Calculated properties

Calculations on an O atom (bonded to 1 In and 3 Ga; 2.30 Å from the defect) at an O vacancy holding one H (charge -1; as H on metal; the missing O was bonded to 2 Ga and 1 Zn; nearest metals Ga at 1.9 Å, Zn at 2.1 Å, Ga at 2.7 Å, Ga at 3.1 Å and Zn at 3.4 Å) in amorphous-phase InGaZnO4 with HSE06 on r2SCAN geometries (remark: such values missed their lab check; a learned potential made the glass; it may ionize in a larger cell; metals trap two of the electrons, and in HSE06 such forms are almost never as stable as charge +1) yield a quadrupole coupling C_Q of ¹⁷O of -2.70 MHz. Calculations on an O atom (bonded to 3 In at 2.03 to 2.19 Å) in amorphous In-Ga-Zn oxide (In:Ga:Zn = 10:1:1) (defect-free, quenched sample 3) with r2SCAN meta-GGA (remark: such values missed their lab check; a learned potential made the glass) yield a quadrupole coupling C_Q of ¹⁷O of 3.44 MHz and a field-gradient asymmetry η of 0.70. With LAK on r2SCAN geometries, we obtain for an O atom (bonded to 2 In and 1 Ga at 1.80 to 2.31 Å) in a-In–Ga–Zn–O with cation ratio In:Ga:Zn = 2:1:1 (undefected host, quenched structure no. 6) (remark: such values missed their lab check; a learned potential made the glass) a quadrupole coupling C_Q of ¹⁷O of 4.51 MHz.